Calculations on one impact of a neutral 5 eV Ar atom on (0001) facet of a graphite crystal (polar angle of incidence 45°, impact parameters of 1.90 Å and 0.92 Å with respect to two first-layer C atoms, surface temperature 0 K) with r²SCAN molecular dynamics (remark: not checked against measurements; one trajectory, not a mean) yield a polar emission angle of reflected argon, measured from the target normal of 59 deg and a scattering angle θ of reflected argon (from the direction of incidence) of 76 deg.